First-principles data

ZrRuIrZn (Pmmm, orthorhombic) was studied in r2SCAN (remark: metallic, and in good metals electrons carry most of the heat), where its bulk modulus divided by modulus of rigidity equals 2.76, its longitudinal acoustic velocity equals 5.02 km s⁻¹, its transverse sound velocity equals 2.48 km s⁻¹, its average sound velocity equals 2.78 km s⁻¹, its T_Debye equals 334 K and its minimum lattice thermal conductivity equals 0.90 W m-1 K-1. Within r2SCAN, V6CN2 (P42/mnm) is found to have a V 3d partial density of states at the Fermi level per eV per V atom of 1.29, a C 2p partial density of states at the Fermi level per eV per C atom of 0.086 and a N 2p partial density of states at the Fermi level per eV per N atom of 0.087. Within r2SCAN, LaAu (Cmcm, orthorhombic) is found to have a width of the hyperbolic region of 0.00 eV and an average interband contribution to Im(ε) in the 800–2500 nm range of 36. Ca2ZnOsO6 (P21/c, monoclinic) was studied in r2SCAN, where its bare plasma frequency ωpl equals 0.82 eV, its Fermi-surface rms average of vF equals 1.04 ×10⁵ m/s, its bulk resistivity × electron mean free path equals 82.4 ×10⁻¹⁶ Ω m², its minimum plasma energy ħω_p equals 0.53 eV, its ωp,max equals 0.97 eV and its product of bulk resistivity and mean free path (ρ0λ) along the optimal axis equals 58.9 ×10⁻¹⁶ Ω m². Within r2SCAN, MgCu3P2 (C2/m) is found to have a cell volume per atom of 14.1 A^3/atom. YbICl2 (C2/m, monoclinic) was studied in r2SCAN+rVV10, where its calculated E_gap equals 0.08 eV. Within r2SCAN, Y2Pt4ZnGe3 (P-4m2, tetragonal) is found to have a width of the hyperbolic region of 0.00 eV and an average interband contribution to Im(ε) in the 800–2500 nm range of 31. Within r2SCAN+rVV10, Ba8Pt3Cu (R-3m, rhombohedral) is found to have an imaginary part of the interband dielectric function at 0.5 eV of 30, an imaginary part of the interband dielectric function at 0.75 eV of 22, an imaginary part of the interband dielectric function at 1 eV of 20, an imaginary part of the interband dielectric function at 1.25 eV of 16, an imaginary part of the interband dielectric function at 1.5 eV of 14 and an imaginary part of the interband dielectric function at 2 eV of 7.3.